Calculated properties

- bare Ru(0001) versus α-cristobalite SiO2(101) with 4.9 Si-H per nm², initial uptake of RuO4 with no inhibitor, precursor partial pressure 10 Pa: transition-state theory on optB88-vdW//r2SCAN+rVV10 (no better than guessing on published processes) (remark: r2SCAN+rVV10 missed its lab check on sticking probabilities; first steps on ideal surfaces, not a film's selectivity; this approach missed its lab check on selectivity; uptake on H-terminated cristobalite may be too low; uptake on Ru(0001) may be too high) log10 of the uptake rate on Ru(0001) over that on H-terminated cristobalite (150 °C) 4.6, log10 of the uptake rate on Ru(0001) over that on H-terminated cristobalite (250 °C) 4.3, log10 of the uptake rate on Ru(0001) over that on H-terminated cristobalite (350 °C) 4.1